yttrium iridium copper boride (YIr2CuB) in P4/mmm by r²SCAN → N(E$_F$) 0.15 per eV per atom
Bi2CuTiO6 in P21/c by r²SCAN+U → Cu-projected spin moment magnitude from a calculation with spin-orbit coupling 0.70 Bohr magnetons
Y2O2(CO3) in Ama2 by r²SCAN → r2SCAN band gap without spin-orbit coupling 4.95 eV
RuNbO$_4$ in I4$_1$md, no. 109 by r²SCAN → abs(C$_Q$) for Nb 58.6 MHz, maximum niobium nuclear quadrupole resonance (NQR) frequency 9.69 MHz
UCuP$_2$ in I4/mmm, no. 139 by r²SCAN → U-projected spin moment magnitude from a calculation with spin-orbit coupling 1.89 Bohr magnetons, spin contribution to the total magnetic moment with SOC 2.12 μB per formula unit
CsFeAsF6 in C2 by r²SCAN+U → m$_e$*[010] 1.4 m₀, m$_e$* (⊥ ab) 1.9 m₀, electron effective mass along the a axis 2.1 m₀
BaCuScTeS$_2$ in Cmcm, no. 63 by r²SCAN + SOC → valence-band spin splitting 0.00 meV, k-linear spin-splitting coefficient of the valence band 0.00 eV Å, spin-splitting energy ΔE (CB) 0.00 meV, coefficient α of the linear-in-k spin splitting in the conduction band 0.00 eV Å
SrCa2Pd2 in C2/c by r²SCAN → lightness (L*) 77, color coordinate a* 3, yellowness (b*) 13, CIE 1976 a,b chroma 13
AgCu$_2$Br$_6$ in C2/c, no. 15 by r²SCAN+U+rVV10 → mean atomic volume 26.3 Å³ per atom
IrAuIn4 in P4/mmm by r²SCAN → reflection dip wavelength λ$_{dip}$ 500 nm, reflectance at the dip minimum 40 %
Ba2AsF7 in C2/c by r²SCAN → abs(C$_Q$) for As 128 MHz, maximum arsenic nuclear quadrupole resonance (NQR) frequency 64.4 MHz
C2H9ClFeN3O3S in P-1 by r²SCAN+rVV10 → average Bader volume of Cl 33.2 Å^3
Cs$_2$SrAs$_2$O$_7$ in C2/c, no. 15 by r²SCAN → occupation n_2p per O atom 5.1, occupied O 2p band center relative to the valence band maximum -1.60 eV
RbGe$_2$VCl$_8$ in P-1, no. 2 by r²SCAN+U+rVV10 → m$_e$* at 12° from [1−10] 6.9 m₀, m$_e$* at 4° from [111] 10 m₀, m$_e$* at 21° from [11−1] 30 m₀
TlBiSe2 in R-3m by r²SCAN+rVV10 → electron effective mass m* 0.15 m₀
PbLu$_2$Br$_2$ in R-3m, no. 166 by r²SCAN+rVV10 → electron effective mass m* 0.35 m₀
La3PtSi3 in C2/m by r²SCAN → mean atomic volume 24.4 Å³ per atom
MgPd$_2$Cu$_2$ in C2/m, no. 12 by r²SCAN → imaginary part of the dielectric constant due to interband transitions at 0.5 eV 56, imaginary part of the dielectric constant due to interband transitions at 0.75 eV 22, imaginary part of the dielectric constant due to interband transitions at 1 eV 12, imaginary part of the dielectric constant due to interband transitions at 1.25 eV 13, imaginary part of the dielectric constant due to interband transitions at 1.5 eV 13, imaginary part of the dielectric constant due to interband transitions at 2 eV 13
SrNiScSe$_3$ in Cmcm, no. 63 by r²SCAN → calculated bandgap 0.00 eV
La$_3$TiSe$_6$ in Cmc2$_1$, no. 36 by r²SCAN+rVV10 → calculated direct gap E$_g$^dir 0.46 eV
CrFePd$_4$ in P4/mmm, no. 123 by r²SCAN → nearest-neighbour Fe–Pd distance 2.63 Å, nearest-neighbour Cr–Pd distance 2.68 Å
FePt$_2$ in C2/m, no. 12 by r²SCAN → calculated E$_g$ (with SOC) 0.00 eV
Ca$_2$Ni$_4$GaP$_3$ in P-4m2, no. 115 by r²SCAN → reflectance at 450 nm 36 %, reflectance at 550 nm 48 %, reflectance at 633 nm 53 %, reflectance at 650 nm 55 %
CaPtSi in Pnma, no. 62 by r²SCAN → occupation n_5d per Pt atom 9.1, occupied Pt 5d band centre relative to E$_F$ -3.78 eV, occupation n_3p per Si atom 3.3, occupied Si 3p band centre relative to E$_F$ -3.24 eV